First-principles data

LAK on r²SCAN geometries predicts that an H atom (neighbours Zn at 1.65 Å (which has 4 O); nearest O at 2.48 and 2.65 Å; H at 1.49 Å) at two interstitial H from a split H2 (charge 0; as one H on metal and a hydroxyl; the metals nearest to either H are Zn at 1.6 Å, Zn at 2.4 Å, In at 2.5 Å, Zn at 2.6 Å and In at 2.7 Å) in amorphous In-Zn-O with In:Zn = 2:1 (remark: such values missed their lab check, which had only other elements; a learned potential made the glass) has a ²H quadrupolar coupling constant (C_Q) of 0.044 MHz and an EFG asymmetry parameter η of 0.31.
DFT-r2SCAN predicts that an H atom (neighbours Ga at 1.53 Å (which has 3 O); nearest O at 2.23 and 2.66 Å) at interstitial H (charge -1; as H on metal; nearest metals Ga at 1.5 Å, Ga at 2.6 Å, Ga at 2.6 Å, Ga at 2.7 Å and Ga at 3.4 Å) in amorphous Ga2O3 (remark: such values missed their lab check, which had only other elements; a learned potential made the glass; usually not the lowest form at this charge) has a ²H quadrupolar coupling constant (C_Q) of 0.085 MHz and an EFG asymmetry parameter η of 0.02.
LAK on r²SCAN geometries predicts that an H atom (neighbours Zn at 1.70 Å (which has 3 O), In at 1.94 Å (6 O); nearest O at 2.61 and 2.73 Å) at an O vacancy holding one H (charge +1; as H on metal; the missing O was bonded to 2 In and 2 Zn; nearest metals In at 1.9 Å, Zn at 2.0 Å, Zn at 2.4 Å, In at 2.6 Å and Ga at 3.5 Å) in amorphous phase of In-Ga-Zn-O with 5:1:3 cation stoichiometry (remark: such values missed their lab check, which had only other elements; a learned potential made the glass) has a ²H quadrupolar coupling constant (C_Q) of 0.064 MHz and an EFG asymmetry parameter η of 0.10.
LAK on r²SCAN geometries predicts that an H atom (of a hydroxyl; nearest O at 0.979 and 1.97 Å; its O has Ga at 2.07 Å (which has 4 O), In at 2.20 Å (6 O), In at 2.26 Å (7 O)) at interstitial H (charge -1; as a hydroxyl; nearest metals Ga at 2.6 Å, Ga at 2.6 Å, In at 2.6 Å, Ga at 2.6 Å and In at 2.7 Å) in amorphous phase of In-Ga-Zn-O with 3:2:1 cation stoichiometry (remark: such values missed their lab check, which had only other elements; a learned potential made the glass; it may ionize in a larger cell; metals trap two of the electrons, and in HSE06 such forms are almost never as stable as charge +1) has a ²H quadrupolar coupling constant (C_Q) of 0.253 MHz and an EFG asymmetry parameter η of 0.04.
LAK on r²SCAN geometries gives an H atom (neighbours Zn at 1.75 Å (which has 3 O), In at 1.88 Å (4 O); nearest O at 2.90 and 2.90 Å) at interstitial H (charge -1; as H on metal; nearest metals Zn at 1.7 Å, In at 1.9 Å, Zn at 2.9 Å, Zn at 3.4 Å and Ga at 3.5 Å) in amorphous phase of In-Ga-Zn-O with 2:1:3 cation stoichiometry (remark: such values missed their lab check, which had only other elements; a learned potential made the glass; usually not the lowest form at this charge; includes a lasting rearrangement of the glass) a ²H quadrupolar coupling constant (C_Q) of 0.062 MHz and an EFG asymmetry parameter η of 0.21.
HSE06 on r²SCAN geometries predicts that an H atom (neighbours In at 1.90 Å (which has 5 O), In at 1.91 Å (4 O); nearest O at 2.42 and 2.70 Å) at an O vacancy holding one H (charge +1; as H on metal; the missing O was bonded to 4 In; nearest metals In at 2.0 Å, In at 2.3 Å, In at 2.5 Å, In at 2.9 Å and Zn at 3.4 Å) in amorphous In-Zn-O with In:Zn = 5:1 (remark: such values missed their lab check, which had only other elements; a learned potential made the glass) has a ²H quadrupolar coupling constant (C_Q) of 0.043 MHz and an EFG asymmetry parameter η of 0.77.
DFT-r2SCAN gives an H atom (neighbours Zn at 1.57 Å (which has 4 O); nearest O at 2.74 and 2.77 Å) at interstitial H (charge -1; as H on metal; nearest metals Zn at 1.6 Å, Ga at 2.9 Å, In at 3.0 Å, Zn at 3.0 Å and In at 3.5 Å) in amorphous phase of In-Ga-Zn-O with 2:1:2 cation stoichiometry (remark: such values missed their lab check, which had only other elements; a learned potential made the glass; usually not the lowest form at this charge) a ²H quadrupolar coupling constant (C_Q) of 0.062 MHz and an EFG asymmetry parameter η of 0.03.
LAK on r²SCAN geometries predicts that an H atom (of a hydroxyl; nearest O at 0.973 and 2.00 Å; its O has In at 2.26 Å (which has 6 O), In at 2.32 Å (6 O)) at interstitial H (charge +1; as a hydroxyl; nearest metals In at 2.5 Å, Ga at 2.6 Å, In at 2.6 Å, Ga at 2.8 Å and In at 2.8 Å) in amorphous In-Ga-O with In:Ga = 2:1 (remark: such values missed their lab check, which had only other elements; a learned potential made the glass) has a ²H quadrupolar coupling constant (C_Q) of 0.269 MHz and an EFG asymmetry parameter η of 0.04.
LAK on r²SCAN geometries gives an H atom (neighbours Ga at 1.62 Å (which has 3 O), Zn at 1.90 Å (3 O); nearest O at 2.78 and 2.78 Å) at an O vacancy holding one H (charge -1; as H on metal; the missing O was bonded to 2 Ga and 1 Zn; nearest metals Ga at 1.6 Å, Zn at 2.0 Å, Ga at 2.9 Å, Zn at 3.0 Å and Zn at 3.3 Å) in amorphous Ga-Zn-O with Ga:Zn = 1:5 (remark: such values missed their lab check, which had only other elements; a learned potential made the glass; metals trap two of the electrons, and in HSE06 such forms are almost never as stable as charge +1) a ²H quadrupolar coupling constant (C_Q) of 0.066 MHz and an EFG asymmetry parameter η of 0.28.
DFT-r2SCAN predicts that an H atom (of a hydroxyl; nearest O at 0.974 and 2.38 Å; its O has In at 2.16 Å (which has 5 O), In at 2.24 Å (5 O), In at 2.65 Å (5 O)) at an O vacancy holding two H (charge +2; as one H on metal and a hydroxyl; the missing O was bonded to 2 In, 1 Ga and 1 Zn; nearest metals Zn at 2.0 Å, In at 2.2 Å, In at 2.3 Å, Ga at 2.5 Å and In at 3.4 Å) in amorphous phase of In-Ga-Zn-O with 1:2:1 cation stoichiometry (remark: such values missed their lab check, which had only other elements; a learned potential made the glass) has a ²H quadrupolar coupling constant (C_Q) of 0.276 MHz and an EFG asymmetry parameter η of 0.05.
HSE06 on r²SCAN geometries gives an H atom (neighbours Zn at 1.61 Å (which has 3 O), Zn at 1.87 Å (4 O); nearest O at 2.53 and 2.53 Å) at an O vacancy with one H 2.4 Å away (charge -1; as H on metal; the missing O was bonded to 2 In and 2 Zn; the metals nearest to the vacant site are In at 1.8 Å, Zn at 2.2 Å, In at 2.4 Å, Zn at 2.4 Å and Zn at 3.5 Å) in amorphous In-Zn-O with In:Zn = 1:2 (remark: such values missed their lab check, which had only other elements; a learned potential made the glass; it may ionize in a larger cell; metals trap two of the electrons, and in HSE06 such forms are almost never as stable as charge +1) a ²H quadrupolar coupling constant (C_Q) of 0.063 MHz and an EFG asymmetry parameter η of 0.27.
DFT-r2SCAN gives an H atom (neighbours Ga at 1.61 Å (which has 3 O), Ga at 1.89 Å (4 O); nearest O at 2.35 and 2.60 Å) at an O vacancy holding one H (charge +1; as H on metal; the missing O was bonded to 2 Ga and 2 Zn; nearest metals Ga at 1.8 Å, Ga at 1.9 Å, Zn at 2.5 Å, Zn at 2.7 Å and Zn at 3.3 Å) in amorphous phase of In-Ga-Zn-O with 1:1:4 cation stoichiometry (remark: such values missed their lab check, which had only other elements; a learned potential made the glass; includes a lasting rearrangement of the glass) a ²H quadrupolar coupling constant (C_Q) of 0.080 MHz and an EFG asymmetry parameter η of 0.14.
LAK on r²SCAN geometries gives an H atom (neighbours In at 1.75 Å (which has 5 O), In at 2.08 Å (5 O); nearest O at 2.25 and 2.56 Å) at interstitial H (charge -1; as H on metal; nearest metals In at 1.8 Å, In at 2.1 Å, In at 2.8 Å, Ga at 3.1 Å and In at 3.2 Å) in amorphous phase of In-Ga-Zn-O with 2:1:1 cation stoichiometry (remark: such values missed their lab check, which had only other elements; a learned potential made the glass; usually not the lowest form at this charge) a ²H quadrupolar coupling constant (C_Q) of 0.067 MHz and an EFG asymmetry parameter η of 0.24.
HSE06 on r²SCAN geometries gives an H atom (of a hydroxyl; nearest O at 0.968 and 2.36 Å; its O has Ga at 1.83 Å (which has 4 O), Ga at 2.04 Å (5 O)) at an O vacancy holding two H (charge +2; as one H on metal and a hydroxyl; the missing O was bonded to 2 Ga and 1 Zn; nearest metals Ga at 1.7 Å, Ga at 1.9 Å, Zn at 2.3 Å, Zn at 2.7 Å and Ga at 3.4 Å) in amorphous Ga-Zn-O with Ga:Zn = 1:1 (remark: such values missed their lab check, which had only other elements; a learned potential made the glass) a ²H quadrupolar coupling constant (C_Q) of 0.291 MHz and an EFG asymmetry parameter η of 0.08.
LAK on r²SCAN geometries predicts that an H atom (of a hydroxyl; nearest O at 0.977 and 1.92 Å; its O has Ga at 1.84 Å (which has 4 O), Ga at 1.95 Å (5 O)) at interstitial H (charge +1; as a hydroxyl; nearest metals Ga at 2.4 Å, Ga at 2.4 Å, Ga at 2.8 Å, Zn at 2.9 Å and Ga at 3.0 Å) in amorphous Ga-Zn-O with Ga:Zn = 5:1 (remark: such values missed their lab check, which had only other elements; a learned potential made the glass) has a ²H quadrupolar coupling constant (C_Q) of 0.258 MHz and an EFG asymmetry parameter η of 0.09.
DFT-r2SCAN gives an H atom (of a hydroxyl; nearest O at 0.974 and 2.00 Å; its O has In at 2.15 Å (which has 5 O), In at 2.17 Å (5 O)) at interstitial H (charge -1; as a hydroxyl; nearest metals In at 2.6 Å, In at 2.7 Å, In at 2.9 Å, In at 3.2 Å and In at 3.2 Å) in amorphous In2O3 (remark: such values missed their lab check, which had only other elements; a learned potential made the glass; metals trap two of the electrons, and in HSE06 such forms are almost never as stable as charge +1; includes a lasting rearrangement of the glass) a ²H quadrupolar coupling constant (C_Q) of 0.272 MHz and an EFG asymmetry parameter η of 0.07.
HSE06 on r²SCAN geometries predicts that an H atom (of a hydroxyl; nearest O at 1.020 and 1.58 Å; its O has In at 2.20 Å (which has 6 O), In at 2.22 Å (6 O), In at 2.37 Å (6 O)) at interstitial H (charge -1; as a hydroxyl; nearest metals In at 2.5 Å, In at 2.5 Å, In at 2.7 Å, Zn at 2.8 Å and In at 2.9 Å) in amorphous In-Zn oxide (In:Zn = 1:1) (remark: such values missed their lab check, which had only other elements; a learned potential made the glass; it may ionize in a larger cell; metals trap two of the electrons, and in HSE06 such forms are almost never as stable as charge +1) has a ²H quadrupolar coupling constant (C_Q) of 0.152 MHz and an EFG asymmetry parameter η of 0.01.
HSE06 on r²SCAN geometries gives an H atom (neighbours Zn at 1.63 Å (which has 3 O), In at 1.88 Å (5 O), Zn at 2.19 Å (4 O); nearest O at 2.56 and 2.62 Å) at interstitial H (charge -1; as H on metal; nearest metals Zn at 1.6 Å, In at 1.9 Å, Zn at 2.2 Å, Zn at 3.1 Å and In at 3.2 Å) in amorphous In-Zn-O with In:Zn = 1:5 (remark: such values missed their lab check, which had only other elements; a learned potential made the glass; usually not the lowest form at this charge; includes a lasting rearrangement of the glass) a ²H quadrupolar coupling constant (C_Q) of 0.079 MHz and an EFG asymmetry parameter η of 0.30.
HSE06 on r²SCAN geometries predicts that an H atom (neighbours Ga at 1.67 Å (which has 4 O), Ga at 1.82 Å (4 O); nearest O at 2.35 and 2.46 Å) at an O vacancy with two H 3.9 and 4.1 Å away (charge 0; as two H on metals; the missing O was bonded to 3 Ga; the metals nearest to the vacant site are Ga at 2.1 Å, Ga at 2.1 Å, Ga at 2.8 Å, Ga at 2.9 Å and Ga at 2.9 Å) in amorphous In-Ga-O with In:Ga = 1:5 (remark: such values missed their lab check, which had only other elements; a learned potential made the glass; includes a lasting rearrangement of the glass) has a ²H quadrupolar coupling constant (C_Q) of 0.051 MHz and an EFG asymmetry parameter η of 0.70.
LAK on r²SCAN geometries gives an H atom (neighbours In at 1.97 Å (which has 4 O), In at 2.01 Å (5 O), In at 2.40 Å (5 O); nearest O at 2.60 and 2.66 Å) at an O vacancy holding one H (charge -1; as H on metal; the missing O was bonded to 4 In; nearest metals In at 2.0 Å, In at 2.3 Å, In at 2.3 Å, In at 2.3 Å and In at 3.6 Å) in amorphous In-Ga-O with In:Ga = 3:1 (remark: such values missed their lab check, which had only other elements; a learned potential made the glass; it may ionize in a larger cell; metals trap two of the electrons, and in HSE06 such forms are almost never as stable as charge +1) a ²H quadrupolar coupling constant (C_Q) of 0.027 MHz and an EFG asymmetry parameter η of 0.59.
HSE06 on r²SCAN geometries predicts that an H atom (of a hydroxyl; nearest O at 0.971 and 2.06 Å; its O has Ga at 1.88 Å (which has 5 O), Zn at 2.10 Å (5 O)) at an O vacancy holding two H (charge +2; as one H on metal and a hydroxyl; the missing O was bonded to 1 Ga and 3 Zn; nearest metals Zn at 1.8 Å, Zn at 1.9 Å, Ga at 2.2 Å, Zn at 2.9 Å and Ga at 3.3 Å) in amorphous In-Ga-Zn oxide (In:Ga:Zn = 1:3:2) (remark: such values missed their lab check, which had only other elements; a learned potential made the glass) has a ²H quadrupolar coupling constant (C_Q) of 0.279 MHz and an EFG asymmetry parameter η of 0.07.
DFT-r2SCAN gives an H atom (of a hydroxyl; nearest O at 0.974 and 2.05 Å; its O has In at 2.15 Å (which has 5 O), Zn at 2.30 Å (5 O), In at 2.42 Å (5 O)) at interstitial H (charge +1; as a hydroxyl; nearest metals Zn at 2.6 Å, In at 2.6 Å, In at 2.7 Å, Zn at 2.9 Å and Ga at 3.2 Å) in a-InGaZnO4 (cooling rate 270 K/ps) (remark: such values missed their lab check, which had only other elements; a learned potential made the glass; includes a lasting rearrangement of the glass) a ²H quadrupolar coupling constant (C_Q) of 0.274 MHz and an EFG asymmetry parameter η of 0.06.
HSE06 on r²SCAN geometries gives an H atom (neighbours Ga at 1.62 Å (which has 3 O), Zn at 1.97 Å (3 O); nearest O at 2.73 and 2.78 Å) at an O vacancy holding two H (charge 0; as two H on metals; the missing O was bonded to 1 Ga and 3 Zn; nearest metals Ga at 1.8 Å, Zn at 2.1 Å, Zn at 2.2 Å, Zn at 3.1 Å and Zn at 3.2 Å) in amorphous Ga-Zn oxide (Ga:Zn = 1:2) (remark: such values missed their lab check, which had only other elements; a learned potential made the glass; includes a lasting rearrangement of the glass) a ²H quadrupolar coupling constant (C_Q) of 0.070 MHz and an EFG asymmetry parameter η of 0.19.